Crystal & System & Theory & Remark & ¹¹⁵In NQCC (C_Q) [MHz] \\
\hline
low-density amorphous structure of InGaZnO$_4$ at 5.53 grams per cubic centimetre & In atom (bonded to 6 O; 3.15 Å from the defect) at interstitial H (charge +1; as a hydroxyl; nearest metals Zn at 2.4 Å, Zn at 2.5 Å, Zn at 2.7 Å, In at 3.1 Å and Ga at 3.4 Å) & LAK on r2SCAN geometries & such values missed their lab check, which had only other elements; a learned potential made the glass; includes a lasting rearrangement of the glass & 150 \\
amorphous multicomponent oxide with In, Ga and Zn cations in a mole ratio of 2:1:2 & In atom (bonded to 5 O; 3.91 Å from the defect) at an O vacancy (charge 0; the missing O was bonded to 1 In, 1 Ga and 2 Zn; nearest metals Zn at 1.5 Å, Ga at 1.7 Å, In at 1.9 Å, Zn at 2.6 Å and Zn at 3.6 Å) & HSE06 on r2SCAN geometries & such values missed their lab check, which had only other elements; a learned potential made the glass & -253 \\